First-principles data

crystal, symmetry, case, method, atomic volume [A^3/atom]
Ge6SnSi3C6, Pm, -1% equibiaxial strain in (001), PBEsol, 14
InScN2, P3m1, -, r²SCAN+rVV10, 14